Formula  Symmetry  System  Functional  Remark  Magnetic moment [μB/atom]
FeMgPd2  Pmmm  -  DFT (PBEsol)  not the ground state  0.85
chromium sulfide chloride  -  ultrathin sheet  DFT-LDA  -  1.00
Al2Cu4MnZn  P4/mmm  -  DFT-LDA  -  0.37
Co3Ir  Imm2  -  hybrid DFT (HSE06)  -  1.74
CdMnSe2  P-6m2  4/4 superlattice  DFT (PBEsol)  not the ground state  1.02
Zn3Ir3Co2  Pmmn  2 + 2 superlattice  DFT (r2SCAN)  -  0.52
Hf4V  C2/m  -  BEEF-vdW  -  0.36
neptunyl fluoride  -  ultrathin sheet, parallel bilayer, O-on-F stacking  PBEsol+U+SOC  -  0.20